Crystal  System  Theory  Remark  Result
α-cristobalite SiO2(101) slab with single (Q3) silanols at a coverage of 4.9 nm⁻²  C atom (in C6H17N2OZr; bonded to 3 H and N; C-N 1.44 Å) of the adsorbed product of the step O-Zr(NEtMe)3* + H2O → O-Zr(NEtMe)2(OH)* + HNEtMe (earlier: Zr(NEtMe)4 binds at O-H and loses NEtMe as HNEtMe), areal coverage of 0.61 per square nanometer  HSE06 ΔSCF on r2SCAN+rVV10 geometries  its lab check passed, but had no case like this; the product may have lower forms  C 1s core-level binding energy (CLBE, from the surface's pre-adsorption vacuum level, aligned to one measured peak) 290.70 eV
hydroxylated α-Al2O3 (0001) facet with bridge-bonded OH at a surface concentration of 15.3/nm²  C atom (bonded to 2 H, C and In; one of 3 alike) of intact adsorbed InEt3, areal coverage of 0.73 per square nanometer  r2SCAN ΔSCF on r2SCAN+rVV10 geometries  its lab check passed, but had no case like this  C 1s core-level binding energy (CLBE, from the surface's pre-adsorption vacuum level, aligned to one measured peak) 287.90 eV
adsorbate-free Ru(0001)  C atom (bonded to 3 H and C, and to Ru of the surface) of intact adsorbed acetylacetone (enol), areal coverage of 0.99 per square nanometer  r2SCAN ΔSCF on r2SCAN+rVV10 geometries  its lab check passed, but had no case like this  E_B(C 1s) (E_F = 0, calibrated to one experimental line) 285.01 eV
clean monoclinic HfO2(-111) surface  C atom (bonded to O and 2 C) of intact adsorbed acetylacetone (enol), areal coverage of 0.76 per square nanometer  r2SCAN ΔSCF on r2SCAN+rVV10 geometries  its lab check passed, but had no case like this; at best metastable, as a reacted form is lower  C 1s core-level binding energy (CLBE, from the surface's pre-adsorption vacuum level, aligned to one measured peak) 291.84 eV